Compound  Symmetry  System  Theory  Near-Fermi-level density of states (DOS, window half-width ≈ 0.4 eV) [states/eV per atom]
V2Ta2C3  P-1, triclinic  substitutional Hf impurity at the Ta site, 1 in 10  DFT (PBEsol)  0.488